Calculated properties

| Compound | Symmetry | Theory | Result |
|---|---|---|---|
| monoclinic As3 Ge2 P1 Zn2 | C2 | r2SCAN meta-GGA | elastic constant C11 134 GPa; elastic constant C12 51.8 GPa; elastic constant C13 34.0 GPa; elastic constant C22 117 GPa; elastic constant C23 51.8 GPa; elastic constant C33 134 GPa |
| Se2O2F2 | C2 | r2SCAN+rVV10 and r2SCAN | elastic constant C44 16.0 GPa; elastic constant C55 9.8 GPa; elastic constant C66 14.7 GPa; elastic constant C15 -2.7 GPa; elastic constant C25 4.4 GPa; elastic constant C35 -4.7 GPa |
| orthorhombic Ga1 In1 O5 Sr2 | Cmc2_1 | r2SCAN meta-GGA | elastic constant C11 258 GPa; elastic constant C12 80.2 GPa; elastic constant C13 57.6 GPa; elastic constant C22 200 GPa; elastic constant C23 72.9 GPa; elastic constant C33 142 GPa |
| tetragonal Ag1 Al1 Mg2 S4 | I-42m | r2SCAN meta-GGA | elastic constant C11 83.3 GPa; elastic constant C12 56.1 GPa; elastic constant C13 56.1 GPa; elastic constant C33 76.2 GPa; elastic constant C44 30.1 GPa; elastic constant C66 31.5 GPa |